Simulation summary

Q: What does PBEsol give for YCuSnSe₃ (yttrium copper tin selenide) in Ama2?
A: The average electron effective mass is 0.45 m_0.

Task: estimate the HSE06 result for C₈GeSi₇ in P-4m2.
Answer: calculated energy gap 2.22 eV